diamond cubic silicon [Fd-3m, #227], B_Si–Mn_i complex, charge 0, spin 2, about Cs symmetry, nucleus: Si with 4 Si at 2.35 to 2.47 Å and 1 Mn at 2.41 Å, 2.41 Å from the atom with the most spin | DD-PBE0 on HSE06 geometries (remark: the isotropic part lacks core polarization) | isotropic hyperfine interaction with the ²⁹Si nucleus 9.37 MHz | ²⁹Si anisotropic hyperfine parameter b (with A∥ = a + 2b) 1.56 MHz